DFT results

[r2SCAN] Y2As4O9 [P-1]: wavenumber of the most intense infrared band = 614 cm-1, IIR of the strongest band = 1412 km/mol, sum of infrared (IR) band intensities = 10911 km/mol, maximum polar-mode LO frequency ωLO = 857 cm-1
[r2SCAN] strontium dialuminate (SrAl4O7) [#31]: maximum polar-mode LO frequency ωLO = 978 cm-1
[r2SCAN] Ho2CuGe4O12 [P-1], at 600 K: phonon frequency below which 50% of the heat is carried for a grain size of 100 nm = 60 cm-1, phonon frequency below which 90% of the heat is carried for a grain size of 100 nm = 265 cm-1
[HSE06 with spin–orbit coupling] zirconium molybdate (ZrMo2O8) [#12], electron carriers: Seebeck coefficient α for a doping density of 1e+18/cm³ at 900 K = -712 μV/K, Seebeck coefficient α for a doping density of 1e+19/cm³ at 900 K = -514 μV/K, Seebeck coefficient α for a doping density of 1e+20/cm³ at 900 K = -321 μV/K, Seebeck coefficient α for a doping density of 1e+21/cm³ at 900 K = -152 μV/K